Bi3As5Te6 [Pm] by PET-OMat-S+D3(BJ) (machine-learned potential) => G_H 21.96 GPa, Young's modulus E in the Hill approximation 56.32 GPa, highest Γ-point phonon frequency of the simulation cell 189.1 cm⁻¹, Bi4Te3–As4Te3 mixing energy (R-3m endmembers as reference) 24.92 meV atom⁻¹, Hill-averaged Poisson ratio 0.282, longitudinal sound velocity v_l (polycrystalline) 3.137 km s⁻¹
L12 NbRu3 [Pm-3m], germanium-for-niobium substitution, doped with 12.5% germanium by HSE => near-Fermi-level density of states (DOS, window half-width ≈ 0.4 eV) 0.818 states/eV per atom
TiV2 [Fd-3m] by WC => near-Fermi-level density of states (DOS, window half-width ≈ 0.4 eV) 2.261 states/eV per atom
ordered InP0.75As0.25 [Pmm2], germanium-for-arsenic substitution, site fraction 1/4 by r²SCAN => substitution energy E_sub 1.60 eV
RhNbO4(001) surface [P2/c], 7.7 Å thick film by HISS => computed E_g^dir 3.008 eV
ScSH [P-6m2], (11-20) surface, 3.5 Å film by TASK => ionization energy 6.52 eV
Sr2AsCl [R-3m], neutral As interstitial, 28-atom cell by r²SCAN => total spin magnetic moment of the cell 1 Bohr magnetons, maximum site-projected spin moment 0.193 Bohr magnetons
monoclinic ZrO2, ruthenium-for-zirconium substitution, doped with 25% ruthenium by BLYP => total spin magnetic moment of the cell 2 Bohr magnetons, maximum site-projected spin moment 1.379 Bohr magnetons